BeTe (beryllium telluride) in F-43m, Li-on-Be substitution (Li_Be) | HSE | E(0/-1) - E_VBM 0.13 eV | E_CBM - E(0/-1) 2.57 eV